{"formula": "a-SiO₂ surface at a coverage of 4.1 OH/nm²", "case": "band of the Si-O stretch of OH bonded to Si (mixed with the bend of OH bonded to Si; the lower in wavenumber of 2 such; one mode per cell) at the reacting site after the step O-H* + Si(nPr)Cl3 → O-Si(nPr)Cl2* + HCl, 1.5 nm² cell", "xc": "DFT-PBEsol", "remark": "one small patch, and a learned potential made the glass; the product may have lower forms", "avg. bond length (stretching bonds) [Å]": 1.637}
{"formula": "greenockite (cadmium(II) sulfide)", "case": "Pd dopant on a Cd site", "xc": "r2SCAN+rVV10", "remark": "the spin is unsure", "number of unpaired electrons per defect of charge +1": 3, "number of unpaired electrons per defect of charge 0": 2, "number of unpaired electrons per defect of charge -1": 1, "μ_Pd in the PAW sphere at defect charge state q = +1 [μB]": 1.15, "μ_Pd in the PAW sphere at defect charge state q = 0 [μB]": 1.00, "μ_Pd in the PAW sphere at defect charge state q = -1 [μB]": 0.60}
{"formula": "amorphous In-Ga-Zn-O (In:Ga:Zn = 3:2:1)", "case": "Ga atom (bonded to 4 O; to 5 O without the defect; 2.28 Å from the defect) at an O vacancy (charge +2; the missing O was bonded to 1 In, 1 Ga and 2 Zn; nearest metals Ga at 2.3 Å, Zn at 2.3 Å, Zn at 2.5 Å, In at 2.6 Å and Zn at 3.1 Å)", "xc": "LAK on r2SCAN geometries", "remark": "such values missed their lab check; a learned potential made the glass", "NQCC C_Q for Ga-71 [MHz]": -19.1}
{"formula": "monoclinic HfO2", "sg": "P21/c", "case": "La on Hf's site next to W on Hf's site, charge +2, spin 1/2, about C1 symmetry, nucleus: W with 7 O at 1.83 to 2.23 Å, part of the defect, 4.6 Å from the atom with the most spin", "xc": "DD-PBE0 on HSE06 geometries", "remark": "transition-metal guests' couplings missed their lab check; the isotropic part lacks core polarization", "axial hyperfine parameter b for ¹⁸³W (with A∥ = a + 2b) [MHz]": 0.04}
{"formula": "rutile TiO2", "sg": "P42/mnm", "case": "vacancy of Ti, net spin 1 μB at charge -1 and 0 μB at charge -2, in a metastable form at charge -2", "xc": "DD-r2SCAN", "remark": "one charge is never the lowest (negative U); depends on the cell's size; such values missed their lab check", "vertical transition energy for radiative electron capture, initial charge state -1 [eV]": 0.26, "vertical absorption energy for exciting an electron from the defect at charge -2 to the conduction band [eV]": 3.29}
{"formula": "hafnon (hafnium(IV) silicate)", "case": "F dopant on an O site adjacent to a B dopant on a Si site, charge +1, spin 1/2, about Cs symmetry, nucleus: Hf with 8 O at 2.04 to 2.38 Å, 2.38 Å from the atom with the most spin", "xc": "DFT-HSE06", "remark": "the isotropic part lacks core polarization", "A_iso(¹⁷⁷Hf) [MHz]": -8.02, "¹⁷⁷Hf dipolar HFC A_dip (A∥ = A_iso + 2A_dip) [MHz]": -0.53}
{"formula": "clean W(110) surface", "case": "N atom (bonded to 2 C and Sn, and to W of the surface; one of 2 alike) of intact adsorbed Sn(NMe2)4, coverage 0.88 per nm²", "xc": "RPBE ΔSCF on r2SCAN+rVV10 geometries", "remark": "not checked against measurements; at best metastable, as a reacted form is lower", "vacuum-referenced N 1s binding-energy shift (using the adsorbate-free surface work function) relative to N bonded to 2 C and Sn in gaseous Sn(NMe2)4 [eV]": -0.51}
{"formula": "diplatinum silicide", "sg": "No. 139", "case": "in tension along [001], other stresses relaxed", "xc": "DFT-r2SCAN", "stiffness of the softest long-wavelength acoustic mode at a tensile strain of 12.5% [GPa]": 14.2, "stiffness of the softest long-wavelength acoustic mode at a tensile strain of 15% [GPa]": 8.0}
{"formula": "reaction Ru(Me-amd)2(CO)2(g) → Ru(s) + 2 CH3CHNCH3(g) + CH2NH(g) + HCN(g) + 2 CO(g)", "case": "Me-amd: N,N'-dimethylacetamidinate", "xc": "r2SCAN+rVV10//rev-vdW-DF2", "remark": "this method missed its lab check, putting depositions too far uphill", "ΔE_elec of reaction [eV]": 5.30, "reaction free energy at 200 °C with each gas at 1 bar [eV]": 1.22, "reaction free energy at 300 °C with each gas at 1 bar [eV]": 0.47, "reaction free energy at 400 °C with each gas at 1 bar [eV]": -0.28}
{"formula": "TaN(001)/a-HfO₂/TaN(001) stack with 4.8 extra O atoms per nm²", "case": "Hf atom (bonded to 6 O at 1.98 to 2.60 Å; 2.7 Å from the defect's centre; 2.9 Å into the amorphous HfO2 from the electrode's outer plane) at an N vacancy (0.3 Å outside the electrode's outer plane) in a stack", "xc": "LAK ΔSCF on r2SCAN geometries", "remark": "atoms' shifts narrowly missed their lab check; one small model of the interface; the stack has a lower, rebuilt form; includes a wider rearrangement of the stack; atoms move off their sites; a final state screened by an electron from the metal, up to 1 eV under the poorly screened one; the oxide's binding energies are probably too high", "ΔBE (Hf 4f, Fermi-referenced solid minus vacuum-referenced HfF₄ gas) [eV]": -8.15}
{"formula": "reaction Cu(dmap)2* + H* → Cu(dmap)* + Hdmap* on Al-terminated θ-CuAl2(001) precovered with 16.4 H per nm²", "case": "1.83 nm² cell, Hdmap: 1-dimethylamino-2-propanol, dmap: 1-dimethylamino-2-propoxide", "xc": "harmonic transition-state theory on RPBE//rev-vdW-DF2", "remark": "the surface itself rearranges; a bond is so stretched that an adsorbate may be little more than its pieces; the layer rearranges into a higher form than its reference, and a lower one may exist; an adsorbed state may be short-lived; it may split as it lands; the barrier may be far too high, as the path may not begin at the reactant's lowest pose; may include a further rebuilding of the surface; may be too fast, as any rise to the separated fragments isn't counted", "lg(k_f/s⁻¹) at 200 °C, site-normalised, unit coverages": -20.8, "lg(k_f/s⁻¹) at 300 °C, site-normalised, unit coverages": -14.8, "lg(k_f/s⁻¹) at 400 °C, site-normalised, unit coverages": -10.7}
{"formula": "bixbyite indium sesquioxide", "case": "Ni dopant on an In site, S6-symmetric In site, charge -1, 2 unpaired electrons, no free-carrier scattering, 1e20 defects/cm³", "xc": "HSE06 (partly with r2SCAN force constants) + T-matrix and Boltzmann transport", "remark": "the same calculation in r2SCAN missed its lab check on dopants that give free carriers; the defect's scattering is probably a little low; leaves out scattering by the defect's spin or reorientation", "lattice thermal conductivity at 300 K with defect scattering from force-constant changes only [W/m-K]": 12.5}
{"formula": "otherwise H-terminated InN(0001)-(2×2) with N adatoms", "case": "reaction C2H5* + H* → C2H6(g) (recombinative desorption) at an adatom and the nearest rest atom (N-C2H5 and In-H), 1.30 nm² cell", "xc": "r2SCAN+rVV10", "remark": "not checked against measurements; a structure isn't fully relaxed", "reaction energy to the separated products [eV]": 1.80, "product desorption energy [eV]": 0.38}
{"formula": "monoclinic ZrO2", "sg": "P21/c", "case": "C on O's site next to Sr on Zr's site, charge -1, spin 1/2, on the O site with 3 Zr at a mean 2.09 Å, about C1 symmetry, nucleus: Zr with 7 O at 2.05 to 2.27 Å, 3.13 Å from the atom with the most spin", "xc": "r2SCAN on HSE06 geometries", "remark": "the sign means little, as η is near 1", "C_Q(⁹¹Zr) [MHz]": -24.4}
{"formula": "amorphous gallium zinc oxide with an atomic Ga:Zn ratio of 2:1", "case": "O atom (bonded to 2 Ga and 1 Zn; 3.02 Å from the defect) at interstitial H (charge +1; as a hydroxyl; nearest metals Ga at 2.4 Å, Ga at 2.5 Å, Zn at 2.5 Å, Ga at 2.6 Å and Ga at 3.4 Å)", "xc": "HSE06 on r2SCAN geometries", "remark": "such values missed their lab check; a learned potential made the glass; includes a lasting rearrangement of the glass", "¹⁷O quadrupolar coupling constant C_Q [MHz]": 4.62}
{"formula": "amorphous In-Ga-Zn-O (In:Ga:Zn = 2:3:1)", "case": "O atom (bonded to 3 Ga; 3.51 Å from the defect) at an O vacancy (charge 0; the missing O was bonded to 1 In and 2 Ga; nearest metals Ga at 1.5 Å, In at 1.9 Å, Ga at 2.4 Å, Ga at 3.3 Å and Ga at 3.7 Å)", "xc": "DFT-r2SCAN", "remark": "not checked against measurements; a learned potential made the glass; with the core hole its sign may differ", "initial-state O 1s core-level binding energy shift relative to the O average in the defect-free film [eV]": 0.51, "defect-induced initial-state shift in the O 1s binding energy of the same atom [eV]": -0.04}
{"formula": "interstitial C near the interface of HfO2/SiO2 on Si(001) (model 2)", "case": "0.1 Å into the amorphous SiO2 from interface 3, the second interface of SiO2 with HfO2, bonded to 2 O + 1 Si at charge +2, bonded to 1 Hf + 1 O + 1 Si at charge -1", "xc": "TASK", "remark": "one site in one model; includes a wider rearrangement of the stack; the same calculation in HSE06 missed its lab check", "thermodynamic transition level ε(0/-1) relative to the Si valence band maximum [eV]": 0.77}
{"formula": "acid hydrolysis of the Si–O bond in the SiO₂ cluster model SiF₃-OSiH₃ by aqueous H₃O⁺", "case": "1 further explicit water, etchant at 1 mol/L, associative path", "xc": "ωB97M-V/C-PCM//B3LYP-D4", "remark": "this method missed its lab check; a structure keeps a stray imaginary mode; with so few waters the separated reactants lie too high, so the etchant seems too reactive", "Gibbs free energy change from the separated reactants to the second intermediate, an adduct, at 25 °C [kJ mol⁻¹]": 83.4}
{"formula": "dissociation of adsorbed CHCHCH into adsorbed C₂H₂ and CH on Al/Cu-terminated η2-CuAl(001) (axis setting b < c < a)", "xc": "rev-vdW-DF2", "remark": "this method missed its lab check; the surface itself rearranges", "E_TS − E_IS, with the adsorbed reactant as initial state [eV]": 2.12}
{"formula": "gas-phase dissociative electron attachment e⁻ + PhNMe2 → C7H8N (SMILES C[N]c1ccccc1) + CH3⁻", "case": "parent molecule: N,N-dimethylaniline", "xc": "CCSD(T)//ωB97X-D3(BJ)", "remark": "not checked against measurements", "thermochemical reaction threshold ΔE(0 K) [eV]": 2.91}
{"formula": "amorphous In-Ga-Zn oxide (In:Ga:Zn = 10:1:1)", "case": "O atom (bonded to 3 In and 1 Zn; 3.38 Å from the defect) at an O vacancy holding one H (charge +1; as H on metal; the missing O was bonded to 4 In; nearest metals In at 2.1 Å, In at 2.1 Å, In at 2.5 Å, In at 2.9 Å and Zn at 3.7 Å)", "xc": "DFT-r2SCAN", "remark": "not checked against measurements; a learned potential made the glass; without the cell's charged background, about 0.2 eV higher per unit of positive charge; with the core hole its sign may differ", "initial-state O 1s core-level binding energy shift relative to the O average in the defect-free film [eV]": 0.44, "defect-induced initial-state shift in the O 1s binding energy of the same atom [eV]": 0.15}
{"formula": "moly disilicide", "sg": "No. 139", "case": "bound H–vacancy pair, with the vacancy on the Si site,, H next to 1 Mo and 4 Si", "xc": "DFT-r2SCAN", "smallest ħω of the three localized H modes in a rigid host lattice [meV]": 40, "energy quantum of the second-highest of the three localised hydrogen vibrations with the host held fixed [meV]": 40, "ħω_max of the three H modes (fixed host) [meV]": 213}
{"formula": "ZrSiO₄ glass", "case": "one triplet O2 molecule, at one cell's lowest site, centred 2.42 Å from the nearest atom of the undisturbed glass, closest contact O to O 2.60 Å", "xc": "PBE0-D3(BJ) on r2SCAN+rVV10 geometries", "remark": "not checked against measurements; a learned potential made the glass; the search can miss sites where the gas takes an electron or reacts", "E_sol (vs. free gas, < 0 if bound) [eV]": 0.19}
{"formula": "3C-SiC", "sg": "F-43m", "case": "Au on Si's site, in its lowest form at each charge", "xc": "DD-r2SCAN", "remark": "the spin is unsure; not checked against measurements", "charge-state transition level (1+/0) referenced to the VBM [eV]": 0.68, "rate of change with pressure of E_T − E_V for the (+1/0) level [meV/GPa]": 5, "pressure coefficient of the depth of the (+1/0) charge transition level below the conduction band edge [meV/GPa]": -6}
{"formula": "CH₄/H-diamond(111) adsorption system (one H per top C atom)", "case": "coverage 1.14 per nm², intact", "xc": "RPBE-D3//r2SCAN+rVV10", "remark": "not checked against measurements", "binding energy to the surface (negative if bound) [eV]": -0.12}
{"formula": "amorphous gallium zinc oxide with an atomic Ga:Zn ratio of 1:5", "case": "Zn atom (bonded to 4 O; 3.24 Å from the defect) at an O vacancy holding one H (charge +1; as H on metal; the missing O was bonded to 1 Ga and 2 Zn; nearest metals Zn at 1.7 Å, Zn at 1.9 Å, Ga at 2.4 Å, Zn at 2.8 Å and Zn at 2.8 Å)", "xc": "DFT-r2SCAN", "remark": "such values missed their lab check; a learned potential made the glass", "⁶⁷Zn quadrupole coupling C_Q (eQV_zz/h) [MHz]": -14.8, "EFG tensor asymmetry": 0.58}
{"formula": "TS1 for aqueous H₂O₂ oxidation of the Ge-Si bond in the SiGe cluster GeH₂(SiH₃)-SiH₃", "case": "1 further explicit water, etchant at 1 mol/L, multistep oxidation; at this point: Si-O forms", "xc": "ωB97M-V/SMD//B3LYP-D4", "Ge–Si(leaving group) Wiberg bond index": 0.96, "IAO charge on the central Ge atom [e]": 0.04, "IAO atomic charge on the departing Si atom [e]": 0.50}
{"formula": "amorphous In-Ga-Zn-O (In:Ga:Zn = 1:1:2)", "case": "H atom (neighbours Ga at 1.55 Å (which has 3 O), Zn at 2.01 Å (4 O); nearest O at 2.41 and 2.74 Å) at an O vacancy holding one H (charge 0; as H on metal; the missing O was bonded to 2 Ga and 1 Zn; nearest metals Ga at 1.5 Å, Zn at 2.0 Å, In at 3.0 Å, Zn at 3.2 Å and Zn at 3.3 Å)", "xc": "HSE06 on r2SCAN geometries", "remark": "not checked against measurements; a learned potential made the glass; this form is never the stable one in HSE06", "¹H isotropic hyperfine coupling constant [MHz]": 12.4, "¹H hyperfine coupling tensor principal component (smallest in magnitude) [MHz]": 10.7, "principal value of A(¹H) with the second-largest magnitude [MHz]": 11.0, "¹H hyperfine interaction along the principal axis of strongest coupling [MHz]": 15.4}
{"formula": "thermal ALD of Ni2Al3 on Al-terminated Ni2Al3(10-11) from NiCl2, then AlH3(N(CH3)3)", "case": "doses: 10 Pa for 2 s then 100 Pa for 10 s, with 5 s purges", "xc": "a mean-field microkinetic model on optB88-vdW//rev-vdW-DF2 (worse than guessing on published processes)", "remark": "this model missed its lab check; growth may be false or begin too cold, as the functionals may put it too far downhill; growth from the precursor alone may be false; some by-products' volatility is assumed; the cycles deposit an excess of the co-reactant's metal, off the film's composition; the amount may depend on the film's assumed reach; the co-reactant alone keeps depositing its own metal", "net Al atom uptake per ALD cycle at 100 °C [atoms/nm²]": 460, "net Ni atom uptake per ALD cycle at 100 °C [atoms/nm²]": 14, "net Al atom uptake per ALD cycle at 200 °C [atoms/nm²]": 400000, "net Ni atom uptake per ALD cycle at 200 °C [atoms/nm²]": 19}
{"formula": "tungsten hemicarbide", "sg": "No. 162", "case": "F interstitial, most stable site, F next to 8 C and 6 W", "xc": "DFT-r2SCAN", "minimum F-C distance [Å]": 2.40, "minimum F-W distance [Å]": 2.43, "d(F–nearest ideal W site) [Å]": 2.11}
{"formula": "amorphous indium gallium oxide with an atomic In:Ga ratio of 1:2", "case": "O atom (bonded to 1 In and 2 Ga; 3.96 Å from the defect) at interstitial H (charge -1; as a hydroxyl; nearest metals Ga at 2.5 Å, In at 2.6 Å, Ga at 2.8 Å, In at 2.9 Å and Ga at 2.9 Å)", "xc": "DFT-r2SCAN", "remark": "such values missed their lab check; a learned potential made the glass; metals trap two of the electrons, and in HSE06 such forms are almost never as stable as charge +1; includes a lasting rearrangement of the glass", "¹⁷O quadrupolar coupling constant C_Q [MHz]": 5.22, "EFG tensor asymmetry": 0.59}
{"formula": "amorphous In-Ga-Zn-O (In:Ga:Zn = 4:1:1)", "case": "O atom (bonded to 2 In and 1 Ga; 3.83 Å from the defect) at an O vacancy holding one H (charge -1; as H on metal; the missing O was bonded to 1 In and 2 Ga; nearest metals Ga at 1.6 Å, In at 1.7 Å, Ga at 2.1 Å, In at 3.5 Å and In at 3.6 Å)", "xc": "LAK on r2SCAN geometries", "remark": "such values missed their lab check; a learned potential made the glass; it may ionize in a larger cell; metals trap two of the electrons, and in HSE06 such forms are almost never as stable as charge +1", "¹⁷O quadrupolar coupling constant C_Q [MHz]": 4.73}